Calculated properties

With DFT-LDA, we obtain for an ultrathin sheet of Se3Sn4Te (remark: doubtful) a hole mass (harmonic mean over directions) of 0.067 m_e.
With MGGAC, we obtain for C10H12O8 [P-1, #2] (remark: doubtful) a hole mass (harmonic mean over directions) of 5.964 m_e.